Computed values

Formula; Space group; Theory; Remark; Result
tetragonal calcium aluminum antimonide Ca5Al2Sb; I4/mcm; r²SCAN; -; "Al 3p orbital occupancy per atom 3.3; normalized first moment of the occupied Al 3p projected density of states about E_F -1.28 eV; Sb 5s orbital occupancy per atom 1.8; normalized first moment of the occupied Sb 5s projected density of states about E_F -9.28 eV; Sb 5p orbital occupancy per atom 4.9; normalized first moment of the occupied Sb 5p projected density of states about E_F -2.45 eV"
triclinic Ge1 Li1 S2; P-1; r²SCAN; -; "average Bader volume of Li 4.1 Å^3; average Bader volume of Ge 14.4 Å^3; average Bader volume of S 32.9 Å^3"
rhombohedral strontium bismuth scandium oxide SrBi2ScO6; R3; r²SCAN; -; "mean Bader effective charge Q_B of Sr 1.61 e; mean Bader effective charge Q_B of Bi 2.02 e; mean Bader effective charge Q_B of Sc 2.09 e; mean Bader effective charge Q_B of O -1.29 e"
RbBiZn2Br8; R-3; r2SCAN+rVV10; -; enthalpy of formation -1.10 eV/atom
monoclinic SrAu4Sn intermetallic; C2/m; r²SCAN; -; cell volume per atom 23.0 Å3/atom
monoclinic C19H16BrOP; P21; r2SCAN+rVV10 shifted to the HSE06 gap; -; "refractive index at 589 nm at 39° to the c axis 1.80; refractive index for 589 nm light polarised at an angle of 35° to the a-axis 1.89; n (E ∥ b, λ = 589 nm) 1.92"
tetragonal ZrRu3Ga2 intermetallic; P4/mmm; r²SCAN; -; "size of the Ga NMR quadrupolar coupling C_Q 7.14 MHz; highest ν_NQR(Ga) 3.57 MHz"
tetragonal HfSnBi intermetallic; P4/nmm; r2SCAN+rVV10; -; "mean Bader effective charge Q_B of Hf 1.37 e; mean Bader effective charge Q_B of Sn -0.54 e; mean Bader effective charge Q_B of Bi -0.83 e"
orthorhombic Ca2Zn3In intermetallic; Fmmm; r²SCAN; -; enthalpy of formation -0.36 eV/atom
tetragonal sodium platinum bromide Na2PtBr4; I4/mmm; r2SCAN+rVV10; -; "size of the Br NMR quadrupolar coupling C_Q 280 MHz; highest ν_NQR(Br) 140 MHz"
monoclinic EuGa intermetallic; C2/m; r²SCAN; -; "plasma frequency 1.69 eV; rms band velocity at the Fermi level 2.00 ×10⁵ m/s; electrical resistivity times electron MFP 37.8 ×10⁻¹⁶ Ω m²; minimum plasma energy ħω_p 1.45 eV; largest principal plasma frequency 2.06 eV; ρλ along the most favorable axis 26.5 ×10⁻¹⁶ Ω m²"
rhombohedral MgTiNi2Sn2 intermetallic; R3m; r²SCAN; -; "absorption cross section per unit volume of a small sphere in water from 400 to 700 nm 11 μm²/μm³; absorption cross section per unit volume of a small sphere in water from 700 to 1350 nm 6.7 μm²/μm³"
tetragonal BaLaAg2 intermetallic; P4/mmm; r²SCAN; metallic, and in good metals electrons carry most of the heat; "Pugh's ratio B/G 2.59; speed of sound (longitudinal) 2.86 km s⁻¹; transverse acoustic velocity 1.44 km s⁻¹; average sound velocity 1.62 km s⁻¹; characteristic Debye temperature Θ 154 K; κ_ph,min 0.32 W/(m·K)"
trigonal Br7 Nb3 S1; P3m1; r2SCAN+rVV10; -; "hole effective mass m_h* in the (001) plane 6.4 m_e; hole mass parallel to the c-axis 7.8 m_e"
V6AlP; Pm-3; r²SCAN; -; "interband imaginary permittivity ε″ at 3 eV 24; interband imaginary permittivity ε″ at 5 eV 11"
tetragonal Ti8Pd3Ag intermetallic; P4/mmm; r²SCAN; -; "Ti 3d orbital occupancy per atom 2.9; normalized first moment of the occupied Ti 3d projected density of states about E_F -1.48 eV; Pd 4d orbital occupancy per atom 9.2; normalized first moment of the occupied Pd 4d projected density of states about E_F -4.10 eV; Ag 4d orbital occupancy per atom 9.7; normalized first moment of the occupied Ag 4d projected density of states about E_F -5.38 eV"
orthorhombic europium indium oxide Eu3InO6; Cmc21; r²SCAN; -; cell volume per atom 14.6 Å3/atom
K3OCl; Pnma; r2SCAN+rVV10; -; "conduction-band density-of-states effective mass 0.44 m_e; N_C (300 K) 7.2e+18 per cm³; energy separation to the next conduction band 1.32 eV; effective mass of a hole (m*_h) 2.6 m_e; m_dh* 6.3 m_e; hole effective density of states (Nv) at room temperature 3.9e+20 per cm³"
trigonal PtAu6Zn10 intermetallic; P-31m; r²SCAN; -; N(E_F) including spin-orbit coupling 0.24 per eV per atom
monoclinic As2 Sb1; C2/m; HSE06; -; calculated band-gap energy (incl. SOC) 0.00 eV
Zr4Sb2AsP; P-3m1; r²SCAN; -; ρ × λ (worst axis) 57.7 ×10⁻¹⁶ Ω m²
tetragonal RhIn4 intermetallic; P4/mmm; r²SCAN; -; "interband imaginary permittivity ε″ at 3 eV 10; interband imaginary permittivity ε″ at 5 eV 5.3"
orthorhombic MnPtCu14 intermetallic; Amm2; r²SCAN; -; "N(E_F) including spin-orbit coupling 0.29 per eV per atom; cohesive energy with SOC 3.98 eV/atom"
orthorhombic calcium zinc rhodium oxide Ca2ZnRhO5; Cmc21; r²SCAN; -; "plasma frequency 0.60 eV; rms band velocity at the Fermi level 1.04 ×10⁵ m/s; electrical resistivity times electron MFP 153 ×10⁻¹⁶ Ω m²; minimum plasma energy ħω_p 0.21 eV; largest principal plasma frequency 0.85 eV; ρλ along the most favorable axis 75.1 ×10⁻¹⁶ Ω m²"